{"compound": "rutile GeO2", "space_group": "No. 136", "system": "neutral Ge monovacancy (V_Ge), -2% biaxial (001) strain, 24-atom supercell, Ge-rich conditions", "method": "PET-OMat-S (machine-learned potential)", "defect formation energy [eV]": 10.99}
{"compound": "YAg4In", "space_group": "No. 216", "system": "neutral In-on-Ag antisite defect (In_Ag), 24-atom supercell, elemental reference states", "method": "DFT-LDA", "remark": "doubtful", "defect formation energy [eV]": 0.65}
{"compound": "ordered Cs0.5Rb0.5BC7", "space_group": "No. 8", "system": "neutral B monovacancy (V_B), 36-atom supercell, elemental reference states", "method": "SevenNet-l3i5 (machine-learned potential)", "defect formation energy [eV]": 6.14}
{"compound": "hcp Ir", "space_group": "No. 194", "system": "neutral B at an interstitial site (B_i), 36-atom supercell, elemental reference states", "method": "RPBE", "remark": "doubtful: it includes the strain energy of another functional's geometry", "defect formation energy [eV]": 1.98}
{"compound": "K2TaNbO6", "space_group": "Fm-3m", "system": "neutral Ta vacancy, 40-atom cell, from the pure elements", "method": "DFT (PBE)", "remark": "doubtful: it includes the strain energy of another functional's geometry", "defect formation energy [eV]": 17.19}
{"compound": "Ca3Ag3P2As", "space_group": "P3", "system": "neutral P vacancy (next to 6 Ag and 3 Ca), 27-atom cell, from the pure elements", "method": "PET-MAD-S 1.6 (machine-learned potential)", "defect formation energy [eV]": 2.27}
{"compound": "CsCl-type CoAl", "system": "neutral Co monovacancy (V_Co), Co-rich case, periodic cell with 32 atoms", "method": "SevenNet-l3i5 (machine-learned potential)", "defect formation energy [eV]": 1.00}
{"compound": "gray tin (Sn)", "system": "neutral Cu at an interstitial site (Cu_i), 32-atom supercell, elemental reference states", "method": "r2SCAN meta-GGA", "remark": "doubtful", "defect formation energy [eV]": 1.50}
{"compound": "ordered Sn0.375Si0.625", "space_group": "No. 35", "system": "neutral Sn monovacancy (V_Sn) (next to 3 Si and 1 Sn), Si-rich case, periodic cell with 32 atoms", "method": "DFT-LDA", "remark": "doubtful: it includes the strain energy of another functional's geometry", "defect formation energy [eV]": 2.48}
{"compound": "hexagonal antiperovskite LiBa3N", "system": "neutral N monovacancy (V_N), 30-atom supercell, elemental reference states", "method": "r²SCAN+rVV10", "remark": "doubtful: it includes the strain energy of another functional's geometry", "defect formation energy [eV]": 2.45}
{"compound": "Si3Ge3N8", "space_group": "R3", "system": "neutral Ge-on-Si antisite, 28-atom cell, from the pure elements", "method": "PET-OMat-S (machine-learned potential)", "defect formation energy [eV]": 2.29}
{"compound": "Ag5Pb2O6", "space_group": "No. 162", "system": "neutral Pb monovacancy (V_Pb), 26-atom supercell, elemental reference states", "method": "DFT (PBEsol)", "defect formation energy [eV]": 5.36}
{"compound": "TaW2N3", "space_group": "No. 159", "system": "neutral W monovacancy (V_W) (site 1 of 2), 36-atom supercell, elemental reference states", "method": "PET-OMat-S (machine-learned potential)", "defect formation energy [eV]": -1.59}
{"compound": "GeSiO4", "space_group": "C2221", "system": "neutral Si vacancy, 24-atom cell, from the pure elements", "method": "PBE+D3(BJ)", "defect formation energy [eV]": 13.78}
{"compound": "La2CuO4", "space_group": "Cmce", "system": "neutral O vacancy (5-fold site), 28-atom cell, from the pure elements", "method": "DFT (PBE)", "defect formation energy [eV]": 4.05}
{"compound": "MgGeCS", "space_group": "No. 25", "system": "neutral Ge monovacancy (V_Ge), 32-atom supercell, elemental reference states", "method": "DFT (PBE)", "remark": "doubtful: it includes the strain energy of another functional's geometry", "defect formation energy [eV]": 4.80}
{"compound": "HfTaS2Se2", "space_group": "Pm", "system": "neutral S vacancy (next to 1 Hf and 2 Ta), 24-atom cell, from the pure elements", "method": "PET-OMat-S (machine-learned potential)", "remark": "doubtful: it includes the strain energy of another functional's geometry", "defect formation energy [eV]": 3.00}
{"compound": "Fe3N", "space_group": "P6322", "system": "neutral N vacancy, 24-atom cell, N-rich", "method": "DFT (PBEsol)", "defect formation energy [eV]": 1.30}
{"compound": "Ti2CuAl", "space_group": "No. 65", "system": "neutral Cu monovacancy (V_Cu), 32-atom supercell, elemental reference states", "method": "vdW-DF2", "remark": "doubtful: it includes the strain energy of another functional's geometry", "defect formation energy [eV]": 1.71}
{"compound": "ordered Hg0.125Zn0.875S0.75Te0.25", "space_group": "No. 156", "system": "neutral S monovacancy (V_S) (site 3 of 6), 48-atom supercell, elemental reference states", "method": "DFT (PBE)", "remark": "doubtful: it includes the strain energy of another functional's geometry", "defect formation energy [eV]": 0.74}
{"compound": "ZnInAlO4", "space_group": "No. 74", "system": "neutral Zn monovacancy (V_Zn), 28-atom supercell, elemental reference states", "method": "PET-OMat-S (machine-learned potential)", "defect formation energy [eV]": 5.60}
{"compound": "ordered Ta0.5Nb0.5P", "space_group": "No. 44", "system": "neutral Nb monovacancy (V_Nb), 36-atom supercell, elemental reference states", "method": "vdW-DF-C09", "remark": "doubtful: it includes the strain energy of another functional's geometry", "defect formation energy [eV]": 4.81}
{"compound": "ordered Sn0.25Ge0.75", "space_group": "No. 156", "system": "neutral Sn monovacancy (V_Sn) (next to 1 Ge and 3 Sn), Sn-rich case, periodic cell with 36 atoms", "method": "DFT-LDA", "remark": "doubtful: it includes the strain energy of another functional's geometry", "defect formation energy [eV]": 0.95}
{"compound": "LuBi2O4Cl", "space_group": "No. 123", "system": "neutral Bi self-interstitial (Bi_i), 32-atom supercell, elemental reference states", "method": "MACE-MPA-0 (machine-learned potential)", "defect formation energy [eV]": 4.15}
{"compound": "w-BN", "space_group": "No. 186", "system": "neutral N monovacancy (V_N), +1.5% biaxial (0001) strain, 36-atom supercell, B-rich conditions", "method": "DFT (PBE)", "remark": "doubtful: it includes the strain energy of another functional's geometry", "defect formation energy [eV]": 5.45}
{"compound": "molybdenite (MoS2)", "space_group": "No. 194", "system": "neutral Mo monovacancy (V_Mo), S-rich case, periodic cell with 24 atoms", "method": "PBE+D3(BJ)", "defect formation energy [eV]": 3.91}
{"compound": "hcp Zn", "space_group": "P63/mmc", "system": "neutral Zn vacancy, 36-atom cell, from the pure elements", "method": "DFT (PBE)", "remark": "doubtful: the k-mesh, or the interpolation on it, may be too coarse", "defect formation energy [eV]": 0.69, "experiment": "Zn (hcp, P63/mmc): vacancy formation energy = 0.53 eV"}
{"compound": "ScNbSi4", "space_group": "No. 139", "system": "neutral Nb monovacancy (V_Nb), 24-atom supercell, elemental reference states", "method": "DFT (PBE)", "remark": "doubtful: it includes the strain energy of another functional's geometry", "defect formation energy [eV]": 1.90}
{"compound": "Ag12Sn3Sb", "space_group": "No. 25", "system": "neutral Ag monovacancy (V_Ag) (site 5 of 8), 32-atom supercell, elemental reference states", "method": "r2SCAN meta-GGA", "defect formation energy [eV]": 0.33}
{"compound": "LaNi2B2C", "space_group": "No. 139", "system": "neutral C monovacancy (V_C), 30-atom supercell, elemental reference states", "method": "PET-OMat-S (machine-learned potential)", "defect formation energy [eV]": 0.95}
{"compound": "KPb2", "space_group": "No. 227", "system": "neutral K monovacancy (V_K), K-rich case, periodic cell with 24 atoms", "method": "DFT (PBE)", "defect formation energy [eV]": 1.47}
{"compound": "MoPt2Si3", "space_group": "No. 26", "system": "neutral Si self-interstitial (Si_i), 24-atom supercell, elemental reference states", "method": "DFT (PBEsol)", "defect formation energy [eV]": 3.38}